Simulation summary

monoclinic Cs₃Rb₃Zn₂O₅ in Cm | HSE06 | computed band gap 2.96 eV
monoclinic K₃FeSe₃ in P2₁/c | r2SCAN+rVV10 | maximum spin moment within an atomic sphere 3.53 μB | relative energy of the lowest-lying non-altermagnetic spin structure (lowest altermagnet taken as zero) -212 meV per magnetic atom
triclinic C₂H₁₂N₂O₇P₂ in P1̄ | r2SCAN+rVV10 | formation energy from the elements -1.08 eV per atom
tetragonal Ta₂NiPt in P4mm | r²SCAN | DOS at E_F with SOC 0.45 per eV per atom | binding energy per atom relative to free atoms (SOC included) 6.66 eV per atom
cubic K₆NbAs₃O in P2₁3 | r2SCAN+rVV10 | bulk elastic modulus 22 GPa
monoclinic MgAuF₆ in C2/c | r²SCAN | electron effective mass 3.60 m0
KUSbO6 in Ima2 | r2SCAN shifted to the HSE06 gap | absorption threshold for vertical transitions at α = 1 μm⁻¹ 4.01 eV | computed absorption onset relative to the band gap 0.62 eV | absorption threshold for vertical transitions at α = 10 μm⁻¹ 4.17 eV | optical absorption coefficient for vertical transitions at a wavelength of 589 nm 0.00 per μm | ideal solar cell efficiency for a 0.5 μm thick absorber with direct absorption only 0.1 %
La2Ru2Sn2N in C2/m | r²SCAN | magnitude of the N quadrupole coupling constant 1.38 MHz | max. NQR freq. (N) 1.10 MHz